Computed values

formula  space group  case  method  remark  result
VWP₂  Imm2  -  TM  -  DOS near E_F (about ±0.2 eV) 0.493 states/eV per atom; mean magnitude of the group velocity on the Fermi surface 4.011 10⁵ m/s
SrAuGa₃  I4mm  at the lattice parameters of SrNiGa₃  LDA  -  DOS near E_F (about ±0.2 eV) 0.333 states/eV per atom
Ca₃MgO  Pm3̄m  -  MS0  -  DOS near E_F (about ±0.2 eV) 0.418 states/eV per atom
marcasite-type RuN₂  -  uniaxial strain ε = +3% along [001]  r²SCAN  doubtful: the average over energy may be far from the value at the Fermi level itself, and can even change the other way  DOS near E_F (about ±0.2 eV) 0.377 states/eV per atom